DFT results

Crystal	Case	Theory	Remark	Smallest bond length d(Hf–O) [Å]	Maximum bond distance r_max(Hf–O) [Å]	Surface–adsorbate Hf–N bond length [Å]
bare monoclinic HfO2(-111)	surface Hf atom (bonded to 6 O, and to N of the adsorbate; 1.2 Å below the adsorbate-free surface's top heavy atom) beside reacted SiMe2(NMe2)2 (split into C4H12NSi (on Hf and O) and C2H6N (on Hf)), coverage 0.76 per nm²	r2SCAN+rVV10	other products may be lower	2.08	2.40	2.10